| formula | case | method | excitation energy from the lowest to the next electron configuration found at 0.8 Å [eV] | excitation energy from the lowest to the next electron configuration found at 0.9 Å [eV] | excitation energy from the lowest to the next electron configuration found at 1 Å [eV] | excitation energy from the lowest to the next electron configuration found at 1.1 Å [eV] | excitation energy from the lowest to the next electron configuration found at 1.2 Å [eV] | excitation energy from the lowest to the next electron configuration found at 1.3 Å [eV] |
|---|---|---|---|---|---|---|---|---|
| neutral Tc atom interacting with a neutral Re atom in vacuum | lowest electronic state found | scalar-relativistic r2SCAN | 0.23 | 0.53 | 0.48 | 0.13 | 0.08 | 0.19 |